formula  space group  method  remark  Co2FeSi–Co2FeGe mixing energy (Pm-3m endmembers as reference) [meV per atom]
Co8Fe4SiGe3  Pm-3m  MS-PBEl  doubtful: it includes the strain energy of another functional's geometry  6.523